- wurtzite AlN (space group No. 186), nearest-neighbor Sc_Al–Ti_Al pair, charge 0, spin 1/2, about Cs symmetry, nucleus: Sc with 4 N at 2.03 to 2.09 Å, part of the defect, 3.12 Å from the atom with the most spin: PBEsol on HSE06 geometries (remark: not checked against measurements) ⁴⁵Sc quadrupolar coupling constant CQ -10.5 MHz
- monoclinic HfO2 (space group P21/c), Sc on Hf's site next to a vacancy of O, charge +2, spin 1/2, on the O site with 3 Hf at a mean 2.08 Å, about C1 symmetry, nucleus: Sc with 6 O at 2.04 to 2.17 Å, part of the defect, 2.17 Å from the atom with the most spin: HSE (remark: not checked against measurements) ⁴⁵Sc quadrupolar coupling constant CQ -31.2 MHz, EFG asymmetry (Vxx − Vyy)/Vzz 0.89
- 4H-SiC (space group No. 186), nearest-neighbor F_C–Sc_Si pair, 4H polytype, charge -1, spin 1/2, on the hexagonal site of Si and the quasi-cubic site of C, about Cs symmetry, nucleus: Sc with 1 F at 2.02 Å and 3 C at 2.13 to 2.17 Å, part of the defect and with the most spin: HSE (remark: not checked against measurements) ⁴⁵Sc quadrupolar coupling constant CQ 10.3 MHz, EFG asymmetry (Vxx − Vyy)/Vzz 0.59
- wurtzite GaN, nearest-neighbor Ca_Ga–Sc_Ga pair, charge +1, spin 1, about Cs symmetry, nucleus: Sc with 4 N at 2.02 to 2.08 Å, part of the defect, 4.84 Å from the atom with the most spin: DD-PBE0 on HSE06 geometries (remark: not checked against measurements) ⁴⁵Sc quadrupolar coupling constant CQ 7.51 MHz
- HfZrO4 (space group Pc), Sc on Hf's site next to a vacancy of O, polar orthorhombic phase, Hf and Zr in alternate (001) planes, charge +2, spin 1/2, on the O site with 2 Hf and 1 Zr at a mean 2.11 Å, about C1 symmetry, nucleus: Sc with 6 O at 2.05 to 2.24 Å, part of the defect, 2.24 Å from the atom with the most spin: HSE (remark: not checked against measurements; the sign means little, as η is near 1) ⁴⁵Sc quadrupolar coupling constant CQ -31.9 MHz, EFG asymmetry (Vxx − Vyy)/Vzz 0.92
- rock-salt MgO, nearest-neighbor Sc_Mg–V_O pair, charge 0, spin 1/2, about C2v symmetry, nucleus: Sc with 5 O at 2.13 to 2.25 Å, part of the defect and with the most spin: r²SCAN on HSE06 geometries (remark: not checked against measurements) ⁴⁵Sc quadrupolar coupling constant CQ 6.16 MHz
- monoclinic ZrO₂, nearest-neighbor Cl_O–Sc_Zr pair, charge -1, spin 1/2, on the O site with 3 Zr at a mean 2.09 Å, about C1 symmetry, nucleus: Sc with 6 O at 2.03 to 2.61 Å and 1 Cl at 2.40 Å, part of the defect, 4.63 Å from the atom with the most spin: HSE (remark: not checked against measurements) ⁴⁵Sc quadrupolar coupling constant CQ -16.7 MHz, EFG asymmetry (Vxx − Vyy)/Vzz 0.38